DFT results

We ran LDA on Sb-site Si (Si_Sb) in pyrargyrite (silver thioantimonite) (1 in 4) (remark: doubtful: it includes the strain energy of another functional's geometry) and found that its substitution energy is 0.33 eV. When Sc substituting for Ta in Ta2Si in I4/mcm (1 in 16) is calculated with r²SCAN, the substitution energy is 0.08 eV. When P-site Ge (Ge_P) in Li₃PS₄ (lithium thiophosphate) in Fmm2 (under -0.75% of biaxial strain in the (110) plane (on the ordered crystal's own axes), 1 in 4) is calculated with PBE+D3(BJ) (remark: doubtful: it includes the strain energy of another functional's geometry), the substitution energy is 1.28 eV. When Ge-site In (In_Ge) (site 1 of 2) in Ge₂HfO₈Si in Pmmm (1 in 6) is calculated with TPSS (remark: doubtful: it includes the strain energy of another functional's geometry), the substitution energy is 1.98 eV. We ran PET-OMat-S+D3(BJ) (machine-learned potential) on Ge substituting for Ga (site 3 of 4) in Ga6As5Sb in R3 (1 in 12) and found that its substitution energy is 1.06 eV. When P-site S (S_P) in AlP (aluminum phosphide) in Imm2 (under +0.8% of biaxial strain in the (110) plane, 1 in 16) is calculated with PET-OMat-S (machine-learned potential), the substitution energy is -0.34 eV. We ran PBE on La-site Zr (Zr_La) in LaNbO₄ (lanthanum niobate) in I4₁/a (1 in 4) and found that its substitution energy is 2.52 eV. We ran PBEsol on Si-site Al (Al_Si) in beta-yttrium disilicate in C2/m (1 in 6) and found that its substitution energy is 2.80 eV. When Pb substituting for Zr in ZrSe in P63/mmc (1 in 18) is calculated with PBE, the substitution energy is 3.23 eV. We ran PBEsol on Sn substituting for Ga in In3GaP4 in Amm2 (1 in 4) (remark: doubtful) and found that its substitution energy is 1.13 eV. We ran MACE-MPA-0 (machine-learned potential) on W-site Fe (Fe_W) in Se₃TaTeW in P3m1 (1 in 4) (remark: doubtful: it includes the strain energy of another functional's geometry) and found that its substitution energy is 1.03 eV. We ran MACE-MPA-0+D3(BJ) (machine-learned potential) on S-site Br (Br_S) (next to 2 Si) in ordered Sn₀.₅Si₀.₅S₂ in P-4m2 (1 in 16) and found that its substitution energy is 0.36 eV.